Computed values

When monoclinic Sn2SSe3 in P21/m, monoclinic is calculated with LAK, the mean electron mass is 0.37 m_e.